According to r2SCAN, half-Heusler IrHfSb has a net magnetization of 0.00 μB per atom.
According to r2SCAN+rVV10, SnScS3 [No. 146] has a net magnetization of 0.00 μB per atom.
According to r2SCAN, CdMgP4 [No. 22] has an enthalpy of formation of -0.33 eV atom⁻¹.
At the phonons at Γ and the response to a field (r2SCAN+U) level, MoCu2O4 [No. 15] (temperature: 900, bands: hse06, carriers: electrons, doping: 19) shows a static dielectric constant used in AMSET of 11.4 and an effective phonon energy for polar optical scattering of 59 meV.